Simulation summary

crystal; system; theory; remark; result
clean Si(001)-(2×1) under −1.5% biaxial strain; reaction AsH3(g) → AsH2* + H* (dissociative adsorption) at the two atoms of one dimer (bare Si and bare Si), 2.29 nm² simulation cell; transition-state theory on rev-vdW-DF2//r2SCAN+rVV10; r2SCAN+rVV10 missed its lab check on barriers; "log k (base 10, s⁻¹) referenced to the adsorbed state, T = 800 °C 10.2; log k (base 10, s⁻¹) referenced to the adsorbed state, T = 1000 °C 10.6"
amorphous SiO2 with 4.1×10¹⁴ OH/cm²; "reaction O-H* + O-WF5* → (O)2WF4* + HF (later ligand exchange; following O-H* + WF6 → O-WF5* + HF; the grafted W is bonded to one O of the surface), 1.45 nm² simulation cell"; transition-state theory on HSE06-D3(BJ)//r2SCAN+rVV10; "r2SCAN+rVV10 missed its lab check on barriers; one patch of a glass that a learned potential made"; "log₁₀ of the first-order rate constant for barrier crossing at 100 °C, in s⁻¹ -2.7; log₁₀ of the first-order rate constant for barrier crossing at 200 °C, in s⁻¹ 0.1; log₁₀ of the first-order rate constant for barrier crossing at 300 °C, in s⁻¹ 1.9; log₁₀ of the first-order rate constant for barrier crossing at 400 °C, in s⁻¹ 3.1"
Si(110) surface with its remaining dangling bonds terminated by H; reaction Br* + H* → HBr(g) (recombinative desorption) at two bonded surface atoms (Si-Br and Ge-H), 1.25 nm² simulation cell; transition-state theory on HSE06-D3(BJ)//r2SCAN+rVV10 with a CCSD(T) cluster correction; "r2SCAN+rVV10 missed its lab check on barriers; the products lie above the transition state"; "log₁₀ of the first-order rate constant for barrier crossing at 400 °C, in s⁻¹ -4.9; log₁₀ of the first-order rate constant for barrier crossing at 600 °C, in s⁻¹ -0.7; log₁₀ of the first-order rate constant for barrier crossing at 800 °C, in s⁻¹ 2.0; log₁₀ of the first-order rate constant for barrier crossing at 1000 °C, in s⁻¹ 3.8"